Calculated properties

Crystal  Symmetry  System  Functional  Remark  Result  observed
V2Te3  -  2D slab  r2SCAN meta-GGA  -  work function φ 4.72 eV  -
(100) Sn3Ge4 surface  C2/m, No. 12  14.1 Å slab, dangling bonds saturated with H  HISS  doubtful: this k-mesh is coarse for a metal  CBM depth below vacuum 3.99 eV  -
VGaO3  Cmcm, No. 63  -  r2SCAN meta-GGA  not the ground state  net magnetization 0.40 μB per atom  -
NbFeS5  P21/m, No. 11  -  HSEsol  -  calculated energy gap 0.00 eV  -
4H-Ag  P63/mmc  Na substituting for Ag (site 1 of 2), 1 in 36  r2SCAN meta-GGA  -  D(E) averaged from about 0.4 eV below to about 0.4 eV above E_F 0.265 states/eV per atom  -
(100) ZnAlNO surface  Pca21, No. 29  slab thickness = 8.2 Å  HSE06 hybrid DFT  -  mean NN distance 1.812 Å; geometric slab thickness excluding atomic radii 6.587 Å; shortest interatomic distance 1.747 Å  -
Ti2ZnN MAX phase  -  substitutional P impurity at the N site (P_N), site fraction 1/8  r2SCAN meta-GGA  -  D(E) averaged from about 0.4 eV below to about 0.4 eV above E_F 0.523 states/eV per atom  -
Ca4Mg  Cc  neutral Mg vacancy, 30-atom cell  HISS  -  D(E) averaged from about 0.4 eV below to about 0.4 eV above E_F 0.817 states/eV per atom  -
NbWV2O8  Cm, No. 8  -  HSE06 hybrid DFT  -  D(E) averaged from about 0.4 eV below to about 0.4 eV above E_F 0.108 states/eV per atom; near-E_F spin polarization 80.18 %; maximum atom-resolved spin moment 1.814 μ_B  -
Zr3InCN  P-3m1, No. 164  -  DFT (PBEsol)  -  D(E) averaged from about 0.4 eV below to about 0.4 eV above E_F 0.363 states/eV per atom  -
SrMg2SnSi  I4mm, No. 107  substitutional Ge impurity at the Sn site (Ge_Sn), site fraction 1/5  OFR2  doubtful: it includes the strain energy of another functional's geometry  ΔE_sub -0.08 eV  -
SrCaAg  C2/m, No. 12  -  DFT (PBEsol)  -  volume per atom 33.6 Å^3/atom  -
YSc4In3N8  Pm, No. 6  neutral Y-on-In antisite defect (Y_In) (site 2 of 3), 32-atom supercell, referenced to the pure elements  r2SCAN meta-GGA  -  E_form -4.06 eV  -
(11-20) CoCuAl5 surface  R3m, No. 160  slab thickness = 7.0 Å  DFT (PBEsol)  -  work function φ 4.21 eV  -
TiW2NbO8  Cmmm, No. 65  -  SevenNet-0 (machine-learned potential)  doubtful: it relaxed to a cell whose proportions differ from the given one's by over 8%; without LO-TO splitting  highest optical phonon frequency at Γ 554 cm⁻¹  -
Ni7RhAl8  Fd-3m  far pair  r2SCAN meta-GGA  -  shortest Rh···Rh pair distance d_min 4.991 Å  -
W2Mo3N5  P-6m2, No. 187  substitutional P impurity at the N site (P_N) (site 1 of 3), 6.67% P-doped  HSE06 hybrid DFT  -  D(E) averaged from about 0.4 eV below to about 0.4 eV above E_F 0.338 states/eV per atom  -
2H-SiC  P63mc  -  LMBJ  -  calculated maximum bandgap in the neighbourhood of the Fermi energy 3.289 eV; calculated HOMO-LUMO gap 3.289 eV  band gap = 3.2 eV (2H)
(0001) Fe4Co surface  P-3m1, No. 164  slab thickness = 19.2 Å  HSE06 hybrid DFT  -  D(E) averaged from about 0.2 eV below to about 0.2 eV above E_F 0.845 states/eV per atom  -
In8TeS2Se5  P3m1, No. 156  neutral missing In atom (v_In) (site 7 of 8), calculated in a cell of 48 atoms  r²SCAN+D3(BJ)  -  mean radial displacement of the defect's first coordination shell (positive outward) 0.018 Å; maximum host-atom displacement 1.000 Å  -
Y2GaSnGe  P21/m  Cd substituting for Ga, 1 in 6  DFT (PBEsol)  -  D(E) averaged from about 0.4 eV below to about 0.4 eV above E_F 0.567 states/eV per atom  -
MgSc3Fe2  P4/mmm, No. 123  -  DFT (PBEsol)  -  D(E) averaged from about 0.2 eV below to about 0.2 eV above E_F 1.008 states/eV per atom; modulus of rigidity (Hill average) 35.82 GPa; VRH-averaged elastic modulus E 93.40 GPa; C11 171.0 GPa; C12 49.42 GPa; C13 50.21 GPa  -
Ta3WS7Se  Cm, No. 8  neutral N interstitial (N_i), calculated in a cell of 36 atoms  SOGGA  -  D(E) averaged from about 0.4 eV below to about 0.4 eV above E_F 0.422 states/eV per atom  -
Cu4MnTe4  I-42m, No. 121  -  DFT (PBEsol)  -  unit cell dimension a 5.833 Å; length of lattice vector c 11.82 Å; mass density 6.765 g/cm3; mean NN distance 2.532 Å; shortest interatomic distance 2.509 Å  -
HfZrMo  I4mm  -  DFT (PBEsol)  -  lowest zone-centre optic mode frequency (negative when imaginary) 94.49 cm⁻¹  -
Ga3Al3P4As2  P-4m2, No. 115  neutral Cu interstitial (Cu_i), 24-atom supercell, referenced to the pure elements  HSE06 hybrid DFT  doubtful: it includes the strain energy of another functional's geometry  E_form 2.09 eV  -
K2NaFeO3  Cmme, No. 67  substitutional N impurity at the O site (N_O) (next to 1 Fe), site fraction 1/12  AM05  -  net magnetic moment of the simulation cell (spin only) 1 μ_B; maximum atom-resolved spin moment 3.537 μ_B  -
ZrNi2Sn  P63/mmc  (10-10) surface, 11.0 Å film  r²SCAN+rVV10  -  D(E) averaged from about 0.2 eV below to about 0.2 eV above E_F 0.744 states/eV per atom  -
Ti5C4N  R-3m, No. 166  substitutional P impurity at the N site (P_N), site fraction 1/4  DFT (PBEsol)  -  ΔE_sub 3.38 eV  -
Hf5S3Se5Te2  P3m1  I substituting for Se (site 2 of 5), 1 in 15  r²SCAN+SOC  -  D(E) averaged from about 0.4 eV below to about 0.4 eV above E_F 0.220 states/eV per atom  -
Sc3CoAu2  P4/mmm, No. 123  substitutional Zn impurity at the Au site (Zn_Au), 5.56% Zn-doped  N12  -  D(E) averaged from about 0.4 eV below to about 0.4 eV above E_F 0.824 states/eV per atom; near-E_F spin polarization 2.60 %; maximum atom-resolved spin moment 0.609 μ_B  -
Ta3V3FeIr  R3, No. 146  -  DFT (PBEsol)  -  formation energy -0.29 eV per atom  -